{"formula": "amorphous Si50B31Ti19 oxide", "xc": "r2SCAN+rVV10", "remark": "a learned potential made the glass", "electronic dielectric constant": 2.53, "static dielectric constant": 5.05}
{"formula": "amorphous Si79B21 oxynitride with 29% N", "xc": "r2SCAN+rVV10", "remark": "a learned potential made the glass", "electronic dielectric constant": 2.63, "static dielectric constant": 4.85}
{"formula": "a-Si0.61Sr0.39O1.61", "xc": "r2SCAN+rVV10", "remark": "a learned potential made the glass", "electronic dielectric constant": 2.59, "static dielectric constant": 7.97}
{"formula": "a-Sn0.37In0.31Si0.23Hf0.09O1.845", "xc": "r2SCAN+rVV10", "remark": "a learned potential made the glass", "electronic dielectric constant": 3.78, "static dielectric constant": 12.6}
{"formula": "a-Si0.37B0.35Al0.28O1.685", "xc": "r2SCAN+rVV10", "remark": "a learned potential made the glass", "electronic dielectric constant": 2.24, "static dielectric constant": 4.61}
{"formula": "amorphous Si79Ti21 oxide", "xc": "r2SCAN+rVV10", "remark": "a learned potential made the glass; the cells have voids", "electronic dielectric constant": 2.51, "static dielectric constant": 4.91}
{"formula": "a-B0.58Si0.27Al0.15O1.635", "xc": "r2SCAN+rVV10", "remark": "a learned potential made the glass", "electronic dielectric constant": 2.21, "static dielectric constant": 4.08}
{"formula": "a-Si-H (35 at.% H, balance Si, 2.146 g/cc)", "xc": "r2SCAN+rVV10", "remark": "a learned potential made the glass", "electronic dielectric constant": 12.2, "static dielectric constant": 14.0}